According to PBEsol on rescaled r²SCAN geometries, a free-standing [100] nanowire (d = 1.68 nm) of Ir [Fm-3m] (60 atoms per unit cell) (remark: this method missed its lab check on elements' work functions) has a work function Φ of 5.30 eV.
At the rev-vdW-DF2 level, Al(CH3) adsorbed on Al/Sc-terminated Al3Sc(111) (surface cell area 1.16 nm²) shows a work function for an areal density of 8.6 adsorbates per nm² of 4.25 eV, a mean Bader partial charge summed over each adsorbate, at 8.6 adsorbates per square nanometer of -0.14 e, a work function for an areal density of 10.3 adsorbates per nm² of 4.35 eV and a mean Bader partial charge summed over each adsorbate, at 10.3 adsorbates per square nanometer of -0.15 e.
At the r²SCAN+rVV10 level, initially unpassivated RuAl(110) with bromine adsorbed to an areal density of 1.0 atoms/nm² (1.00 nm² surface cell) (remark: r2SCAN+rVV10's magnetism here may be an artefact; this method missed its lab check on level shifts) shows a WF of 4.89 eV and a work function change relative to the unmodified surface of 0.06 eV.
At the rev-vdW-DF2 level, CH3O* on Ru(10-11) (surface cell area 0.93 nm²) shows a work function for an areal density of 1.1 adsorbates per nm² of 4.55 eV, a mean Bader partial charge summed over each adsorbate, at 1.1 adsorbates per square nanometer of -0.46 e, a work function for an areal density of 3.2 adsorbates per nm² of 3.97 eV, a mean Bader partial charge summed over each adsorbate, at 3.2 adsorbates per square nanometer of -0.49 e, a work function for an areal density of 4.3 adsorbates per nm² of 3.87 eV and a mean Bader partial charge summed over each adsorbate, at 4.3 adsorbates per square nanometer of -0.48 e.
At the rev-vdW-DF2 level, isolated Ga atom on substrate-free 1H-TaS2 single layer with a through-thickness S divacancy, one S atom missing from each face at the same lateral site (as-landed position, N_sheet = 46 with PBC) shows a work function of the atom-bearing side of 5.69 eV.
According to r²SCAN+rVV10, epitaxial W strained to the in-plane lattice of Nb(110) (θ = 2 ML) has a WF of 4.77 eV, a closest film–substrate contact to Nb, first film layer of 2.79 Å, a Bader atomic charge averaged over the first layer of -0.19 e, an abs(m_s) per atom in the topmost layer, Hirshfeld partitioning of 0.00 Bohr magnetons and an E_d − E_F of the surface layer of 0.22 eV.
At the r²SCAN level, a suspended (110)-oriented film, 1.39 nm in thickness, of Cu [Fm-3m] (11-atomic-layer-thick film) (remark: this method missed its lab check on elements' work functions) shows a work function Φ of 4.30 eV.
According to r²SCAN, a free-standing [110] nanowire (d = 1.25 nm) of niobium phosphide NbP [I4_1md] (36-atom Nb18P18 repeat unit) (remark: this method missed its lab check on elements' work functions; partly reconstructed from the ideal cut; magnetic here, unlike the bulk, perhaps spuriously) has a work function Φ of 4.15 eV.
At the RPBE on rescaled r²SCAN geometries level, a suspended (0001)-oriented film, 1.51 nm in thickness, of Os [P6_3/mmc] (7-atomic-layer-thick film) (remark: this method missed its lab check on elements' work functions) shows a work function Φ of 5.17 eV.
At the r²SCAN+rVV10 level, pseudomorphic Pd on monolayer WSe2 (1 monolayer) shows a WF of 4.75 eV, a closest film–substrate contact to Se, first film layer of 2.56 Å, a Bader atomic charge averaged over the first layer of 0.01 e, an abs(m_s) per atom in the topmost layer, Hirshfeld partitioning of 0.00 Bohr magnetons and an E_d − E_F of the surface layer of -1.81 eV.
At the rev-vdW-DF2//r²SCAN+rVV10 level, initially unpassivated NiAl(110) with bromine adsorbed to an areal density of 8.7 atoms/nm² (0.92 nm² surface cell) (remark: r2SCAN+rVV10 missed its lab check on level shifts) shows a WF of 4.78 eV and a work function change relative to the unmodified surface of -0.11 eV.
At the r²SCAN+rVV10 level, epitaxial Mo strained to the in-plane lattice of Os(0001) (θ = 1 ML) shows a WF of 5.08 eV, a closest film–substrate contact to Os, first film layer of 2.67 Å, a Bader atomic charge averaged over the first layer of 0.24 e, an abs(m_s) per atom in the topmost layer, Hirshfeld partitioning of 0.00 Bohr magnetons and an E_d − E_F of the surface layer of 0.00 eV.